Simulation summary

[r2SCAN+rVV10] PbAlBrCl4 [C2/m]: volume per atom = 33 A^3/atom